Formula; System; Method; Remark; Result
amorphous Ga-Zn oxide (Ga:Zn = 5:1); "Ga atom (bonded to 5 O; to 6 O without the defect; 3.11 Å from the defect) at interstitial H (charge -1; as H on metal; nearest metals Zn at 1.7 Å, Ga at 1.7 Å, Zn at 2.5 Å, Ga at 2.9 Å and Ga at 3.1 Å)"; r2SCAN; "such values missed their lab check; a learned potential made the glass; usually not the lowest form at this charge"; "⁷¹Ga quadrupolar coupling constant C_Q 29.3 MHz; electric field gradient asymmetry parameter 0.23"
Ga2O3 in the amorphous phase; "Ga atom (with a share of the trapped electrons; neighbours O at 1.81, 1.85, 1.87 and 1.94 Å; nearest metal Ga at 2.77 Å; 3.61 Å from the defect) at an O vacancy (charge 0; the missing O was bonded to 3 Ga; nearest metals Ga at 2.1 Å, Ga at 2.1 Å, Ga at 2.3 Å, Ga at 3.0 Å and Ga at 3.2 Å)"; LAK on r2SCAN geometries; "such values missed their lab check; a learned potential made the glass"; "⁷¹Ga quadrupolar coupling constant C_Q 21.4 MHz; electric field gradient asymmetry parameter 0.47"
amorphous In-Ga oxide (In:Ga = 1:1); "Ga atom (bonded to 4 O; 3.92 Å from the defect) at interstitial H (charge -1; as H on metal; nearest metals Ga at 1.5 Å, In at 2.0 Å, In at 2.8 Å, Ga at 3.1 Å and In at 3.5 Å)"; LAK on r2SCAN geometries; "such values missed their lab check; a learned potential made the glass; usually not the lowest form at this charge"; ⁷¹Ga quadrupolar coupling constant C_Q 16.5 MHz
In-Ga-O in the amorphous phase (In:Ga at. ratio 1:5); "Ga atom (bonded to 3 O and 1 H; to 4 O without the defect; 1.68 Å from the defect) at an O vacancy holding two H (charge 0; as two H on metals; the missing O was bonded to 3 Ga; nearest metals Ga at 1.9 Å, Ga at 2.0 Å, Ga at 2.1 Å, Ga at 3.7 Å and Ga at 3.9 Å)"; LAK on r2SCAN geometries; "such values missed their lab check; a learned potential made the glass"; ⁷¹Ga quadrupolar coupling constant C_Q -23.7 MHz
In-Ga-O in the amorphous phase (In:Ga at. ratio 1:2); "Ga atom (neighbours O at 1.83, 1.83 and 1.84 Å; H at 1.68 Å; nearest metal Ga at 3.00 Å; 1.68 Å from the defect) at an O vacancy holding two H (charge +2; as one H on metal and a hydroxyl; the missing O was bonded to 3 Ga; nearest metals Ga at 2.0 Å, Ga at 2.1 Å, Ga at 2.3 Å, Ga at 2.8 Å and Ga at 3.1 Å)"; LAK on r2SCAN geometries; "such values missed their lab check; a learned potential made the glass"; "⁷¹Ga quadrupolar coupling constant C_Q -12.5 MHz; electric field gradient asymmetry parameter 0.77"
In-Ga-O in the amorphous phase (In:Ga at. ratio 2:1); "Ga atom (bonded to 4 O; 2.82 Å from the defect) at interstitial H (charge +1; as a hydroxyl; nearest metals In at 2.5 Å, Ga at 2.6 Å, In at 2.6 Å, Ga at 2.8 Å and In at 2.8 Å)"; HSE06 on r2SCAN geometries; "such values missed their lab check; a learned potential made the glass"; ⁷¹Ga quadrupolar coupling constant C_Q 14.3 MHz
amorphous InGaZnO_x (In/Ga/Zn molar ratio 3/2/1); Ga atom (bonded to 4 O at 1.82 to 1.88 Å), defect-free, quenched sample 6; HSE06 on r2SCAN geometries; "such values missed their lab check; a learned potential made the glass; the sign means little, as η is near 1"; ⁷¹Ga quadrupolar coupling constant C_Q 15.5 MHz
amorphous InGaZnO4 generated with a cooling rate of 3 K/ps; "Ga atom (with a share of the trapped electrons; neighbours O at 1.87, 1.90 and 1.91 Å; nearest metal Ga at 2.54 Å; 1.59 Å from the defect) at an O vacancy with one H 2.2 Å away (charge -1; as H on metal; the missing O was bonded to 2 Ga and 1 Zn; the metals nearest to the vacant site are Ga at 1.6 Å, Ga at 1.6 Å, Zn at 2.1 Å, Ga at 3.2 Å and Zn at 3.4 Å)"; LAK on r2SCAN geometries; "such values missed their lab check; a learned potential made the glass; metals trap two of the electrons, and in HSE06 such forms are almost never as stable as charge +1"; "⁷¹Ga quadrupolar coupling constant C_Q -14.9 MHz; electric field gradient asymmetry parameter 0.79"